Simulation summary

* amorphous indium gallium zinc oxide with an atomic ratio of In:Ga:Zn = 3:1:2, O atom (bonded to 2 In and 1 Zn at 1.93 to 2.14 Å), defect-free quenched configuration #3: r2SCAN with semicore states (remark: such values missed their lab check; a learned potential made the glass) electric quadrupole coupling constant C_Q of the O-17 nucleus 2.91 MHz
* a-Ga₂O₃, O atom (bonded to 3 Ga; 3.83 Å from the defect) at interstitial H (charge -1; as H on metal; nearest metals Ga at 1.6 Å, Ga at 2.0 Å, Ga at 2.7 Å, Ga at 2.8 Å and Ga at 3.2 Å): HSE06 on r2SCAN geometries (remark: such values missed their lab check; a learned potential made the glass; usually not the lowest form at this charge) electric quadrupole coupling constant C_Q of the O-17 nucleus 5.81 MHz
* a-InGaZnO₄, O atom (bonded to 1 In, 1 Ga and 1 Zn; 3.41 Å from the defect) at interstitial H (charge -1; as H on metal; nearest metals In at 1.9 Å, Ga at 2.0 Å, Zn at 2.6 Å, Ga at 3.1 Å and Zn at 3.4 Å): LAK on r2SCAN geometries (remark: such values missed their lab check; a learned potential made the glass; usually not the lowest form at this charge; the sign means little, as η is near 1) electric quadrupole coupling constant C_Q of the O-17 nucleus 3.19 MHz
* amorphous In-Ga-Zn oxide (In:Ga:Zn = 1:1:2), O atom (bonded to 1 Ga and 3 Zn; 2.84 Å from the defect) at an O vacancy holding one H (charge -1; as H on metal; the missing O was bonded to 1 In and 2 Zn; nearest metals Zn at 1.6 Å, Zn at 1.9 Å, In at 2.0 Å, Zn at 3.0 Å and Zn at 3.1 Å): HSE06 on r2SCAN geometries (remark: such values missed their lab check; a learned potential made the glass; it may ionize in a larger cell; metals trap two of the electrons, and in HSE06 such forms are almost never as stable as charge +1; the sign means little, as η is near 1) electric quadrupole coupling constant C_Q of the O-17 nucleus 2.10 MHz
* amorphous In-Ga mixed oxide with a molar In-to-Ga ratio of 1:2, O atom (bonded to 1 In and 2 Ga; 3.22 Å from the defect) (the lower in coupling of 2 such) at an O vacancy holding one H (charge +1; as H on metal; the missing O was bonded to 1 In and 2 Ga; nearest metals Ga at 1.9 Å, Ga at 2.0 Å, In at 2.3 Å, In at 3.3 Å and Ga at 3.5 Å): LAK on r2SCAN geometries (remark: such values missed their lab check; a learned potential made the glass) electric quadrupole coupling constant C_Q of the O-17 nucleus -5.18 MHz
* amorphous In-Zn mixed oxide with a molar In-to-Zn ratio of 5:1, O atom (bonded to 3 In and 1 Zn; 3.66 Å from the defect) at interstitial H (charge -1; as H on metal; nearest metals Zn at 1.6 Å, In at 1.9 Å, In at 2.9 Å, Zn at 3.1 Å and In at 3.5 Å): LAK on r2SCAN geometries (remark: such values missed their lab check; a learned potential made the glass; usually not the lowest form at this charge) electric quadrupole coupling constant C_Q of the O-17 nucleus 3.63 MHz
* amorphous indium gallium zinc oxide with an atomic ratio of In:Ga:Zn = 2:1:1, O atom (bonded to 2 In and 1 Ga; 3.86 Å from the defect) at interstitial H (charge +1; as a hydroxyl; nearest metals In at 2.4 Å, In at 2.5 Å, Ga at 2.6 Å, In at 2.8 Å and In at 3.0 Å): LAK on r2SCAN geometries (remark: such values missed their lab check; a learned potential made the glass) electric quadrupole coupling constant C_Q of the O-17 nucleus 4.23 MHz
* amorphous In-Zn mixed oxide with a molar In-to-Zn ratio of 1:5, O atom (bonded to 1 In and 3 Zn; 3.54 Å from the defect) at an O vacancy holding one H (charge +1; as H on metal; the missing O was bonded to 4 Zn; nearest metals Zn at 2.0 Å, Zn at 2.1 Å, Zn at 2.2 Å, Zn at 2.6 Å and Zn at 3.6 Å): HSE06 on r2SCAN geometries (remark: such values missed their lab check; a learned potential made the glass; includes a lasting rearrangement of the glass) electric quadrupole coupling constant C_Q of the O-17 nucleus 3.71 MHz
* amorphous In-Ga-Zn oxide (In:Ga:Zn = 2:3:1), O atom (bonded to 2 In and 2 Ga; 3.77 Å from the defect) at interstitial H (charge -1; as H on metal; nearest metals Zn at 1.6 Å, Ga at 1.9 Å, Zn at 2.3 Å, Ga at 2.8 Å and Ga at 3.0 Å): LAK on r2SCAN geometries (remark: such values missed their lab check; a learned potential made the glass; usually not the lowest form at this charge) electric quadrupole coupling constant C_Q of the O-17 nucleus -2.37 MHz
* amorphous indium gallium zinc oxide with an atomic ratio of In:Ga:Zn = 1:2:1, O atom (bonded to 1 In, 1 Ga and 1 Zn at 1.85 to 2.13 Å), defect-free quenched configuration #2: r2SCAN meta-GGA (remark: such values missed their lab check; a learned potential made the glass) electric quadrupole coupling constant C_Q of the O-17 nucleus 4.33 MHz, quadrupolar asymmetry 0.75
* amorphous In-Ga mixed oxide with a molar In-to-Ga ratio of 1:5, O atom (bonded to 1 In and 2 Ga at 1.87 to 2.13 Å), defect-free quenched configuration #2: r2SCAN meta-GGA (remark: such values missed their lab check; a learned potential made the glass) electric quadrupole coupling constant C_Q of the O-17 nucleus 6.53 MHz, quadrupolar asymmetry 0.12
* amorphous In-Ga-Zn oxide (In:Ga:Zn = 2:1:3), O atom (bonded to 3 Zn; 3.22 Å from the defect) at an O vacancy (charge 0; the missing O was bonded to 1 In, 1 Ga and 2 Zn; nearest metals Zn at 1.7 Å, In at 1.7 Å, Ga at 2.0 Å, Zn at 2.4 Å and Zn at 3.5 Å): r2SCAN meta-GGA (remark: such values missed their lab check; a learned potential made the glass; it may ionize in a larger cell; includes a lasting rearrangement of the glass) electric quadrupole coupling constant C_Q of the O-17 nucleus 3.06 MHz, quadrupolar asymmetry 0.80
* amorphous indium gallium zinc oxide with an atomic ratio of In:Ga:Zn = 4:1:1, O atom (bonded to 3 In and 1 Ga; to 2 In and 1 Ga without the defect; 3.05 Å from the defect) at an O vacancy holding one H (charge -1; as H on metal; the missing O was bonded to 4 In; nearest metals In at 1.8 Å, In at 2.0 Å, In at 2.6 Å, In at 2.8 Å and In at 3.4 Å): LAK on r2SCAN geometries (remark: such values missed their lab check; a learned potential made the glass; it may ionize in a larger cell; metals trap two of the electrons, and in HSE06 such forms are almost never as stable as charge +1) electric quadrupole coupling constant C_Q of the O-17 nucleus 2.92 MHz
* amorphous In-Ga mixed oxide with a molar In-to-Ga ratio of 1:1, O atom (bonded to 2 In and 1 Ga; 2.68 Å from the defect) at an O vacancy holding two H (charge 0; as two H on metals; the missing O was bonded to 1 In and 2 Ga; nearest metals Ga at 1.8 Å, In at 2.1 Å, Ga at 2.9 Å, Ga at 3.0 Å and Ga at 3.3 Å): LAK on r2SCAN geometries (remark: such values missed their lab check; a learned potential made the glass; includes a lasting rearrangement of the glass) electric quadrupole coupling constant C_Q of the O-17 nucleus 4.02 MHz
* amorphous indium gallium zinc oxide with an atomic ratio of In:Ga:Zn = 1:3:6, O atom (bonded to 2 In, 1 Ga and 1 Zn; 2.82 Å from the defect) at interstitial H (charge -1; as a hydroxyl; nearest metals Zn at 2.4 Å, Zn at 2.7 Å, In at 2.7 Å, In at 2.7 Å and In at 2.8 Å): LAK on r2SCAN geometries (remark: such values missed their lab check; a learned potential made the glass; metals trap two of the electrons, and in HSE06 such forms are almost never as stable as charge +1; includes a lasting rearrangement of the glass) electric quadrupole coupling constant C_Q of the O-17 nucleus -2.06 MHz
* amorphous In-Ga-Zn oxide (In:Ga:Zn = 3:1:1), O atom (bonded to 2 In and 1 Zn; 3.42 Å from the defect) at interstitial H (charge -1; as H on metal; nearest metals In at 1.9 Å, In at 2.1 Å, In at 2.9 Å, In at 3.2 Å and In at 3.7 Å): r2SCAN meta-GGA (remark: such values missed their lab check; a learned potential made the glass; usually not the lowest form at this charge; includes a lasting rearrangement of the glass) electric quadrupole coupling constant C_Q of the O-17 nucleus -4.79 MHz, quadrupolar asymmetry 0.80
* amorphous indium gallium zinc oxide with an atomic ratio of In:Ga:Zn = 5:1:3, O atom (bonded to 1 Ga and 2 Zn; to 1 In, 1 Ga and 2 Zn without the defect; 2.96 Å from the defect) at interstitial H (charge -1; as H on metal; nearest metals Zn at 1.6 Å, Zn at 1.7 Å, Zn at 2.9 Å, In at 2.9 Å and Ga at 3.0 Å): r2SCAN meta-GGA (remark: such values missed their lab check; a learned potential made the glass; usually not the lowest form at this charge) electric quadrupole coupling constant C_Q of the O-17 nucleus -2.30 MHz, quadrupolar asymmetry 0.43
* amorphous indium gallium zinc oxide with an atomic ratio of In:Ga:Zn = 4:2:3, O atom (bonded to 1 Ga and 3 Zn at 1.82 to 2.46 Å), defect-free quenched configuration #5: HSE06 on r2SCAN geometries (remark: such values missed their lab check; a learned potential made the glass) electric quadrupole coupling constant C_Q of the O-17 nucleus -4.06 MHz
* amorphous indium gallium zinc oxide with an atomic ratio of In:Ga:Zn = 5:1:6, O atom (bonded to 3 In and 1 Ga; 3.44 Å from the defect) at an O vacancy (charge 0; the missing O was bonded to 1 In, 1 Ga and 2 Zn; nearest metals Ga at 1.7 Å, In at 1.8 Å, Zn at 1.9 Å, Zn at 2.8 Å and Zn at 2.9 Å): LAK on r2SCAN geometries (remark: such values missed their lab check; a learned potential made the glass; the sign means little, as η is near 1) electric quadrupole coupling constant C_Q of the O-17 nucleus -1.44 MHz
* amorphous indium gallium zinc oxide with an atomic ratio of In:Ga:Zn = 2:1:2, O atom (bonded to 3 In and 1 Ga; 3.28 Å from the defect) at an O vacancy holding one H (charge +1; as H on metal; the missing O was bonded to 1 In, 1 Ga and 2 Zn; nearest metals Zn at 2.0 Å, Zn at 2.0 Å, Ga at 2.2 Å, In at 2.9 Å and Zn at 3.1 Å): r2SCAN meta-GGA (remark: such values missed their lab check; a learned potential made the glass; includes a lasting rearrangement of the glass) electric quadrupole coupling constant C_Q of the O-17 nucleus 3.03 MHz, quadrupolar asymmetry 0.54
* amorphous In-Ga-Zn oxide (In:Ga:Zn = 1:1:4), O atom (bonded to 1 In and 3 Zn; 3.12 Å from the defect) at interstitial H (charge -1; as a hydroxyl; nearest metals Zn at 2.2 Å, Zn at 2.7 Å, In at 2.7 Å, Zn at 2.7 Å and Zn at 2.8 Å): HSE06 on r2SCAN geometries (remark: such values missed their lab check; a learned potential made the glass; it may ionize in a larger cell; metals trap two of the electrons, and in HSE06 such forms are almost never as stable as charge +1) electric quadrupole coupling constant C_Q of the O-17 nucleus 3.46 MHz
* amorphous indium gallium zinc oxide with an atomic ratio of In:Ga:Zn = 1:3:2, O atom (bonded to 2 Ga and 2 Zn; 3.79 Å from the defect) at an O vacancy holding one H (charge -1; as H on metal; the missing O was bonded to 2 In, 1 Ga and 1 Zn; nearest metals In at 2.0 Å, In at 2.2 Å, Ga at 2.2 Å, Zn at 2.3 Å and Ga at 3.5 Å): r2SCAN meta-GGA (remark: such values missed their lab check; a learned potential made the glass; metals trap two of the electrons, and in HSE06 such forms are almost never as stable as charge +1; the sign means little, as η is near 1) electric quadrupole coupling constant C_Q of the O-17 nucleus 3.10 MHz, quadrupolar asymmetry 0.93
* amorphous indium gallium zinc oxide with an atomic ratio of In:Ga:Zn = 2:2:1, O atom (bonded to 2 In and 1 Ga; 1.67 Å from the defect) at interstitial H (charge -1; as a hydroxyl; nearest metals Ga at 2.3 Å, In at 2.6 Å, In at 2.7 Å, Ga at 2.7 Å and In at 2.9 Å): HSE06 on r2SCAN geometries (remark: such values missed their lab check; a learned potential made the glass; the structure isn't a minimum in HSE06; metals trap two of the electrons, and in HSE06 such forms are almost never as stable as charge +1) electric quadrupole coupling constant C_Q of the O-17 nucleus 5.26 MHz
* amorphous Ga-Zn oxide (Ga:Zn = 1:1), O atom (bonded to 1 Ga and 2 Zn; to 2 Ga and 2 Zn without the defect; 2.00 Å from the defect) at interstitial H (charge +1; as a hydroxyl; nearest metals Zn at 2.4 Å, Zn at 2.4 Å, Zn at 2.5 Å, Ga at 2.6 Å and Ga at 2.7 Å): r2SCAN meta-GGA (remark: such values missed their lab check; a learned potential made the glass; includes a lasting rearrangement of the glass; the sign means little, as η is near 1) electric quadrupole coupling constant C_Q of the O-17 nucleus -2.89 MHz, quadrupolar asymmetry 0.91
* amorphous Ga-Zn mixed oxide with a molar Ga-to-Zn ratio of 5:1, O atom (bonded to 3 Ga at 1.88 to 1.97 Å), defect-free quenched configuration #1: LAK on r2SCAN geometries (remark: such values missed their lab check; a learned potential made the glass) electric quadrupole coupling constant C_Q of the O-17 nucleus 4.55 MHz